Computed values

Q: What does r²SCAN give for hexagonal MnTiAs (space group P-62m)?
A: The electrons per atom (filled shells, As 4p) is 4.0 and the band centre from the Fermi level (filled shells, As 4p) is -4.69 eV.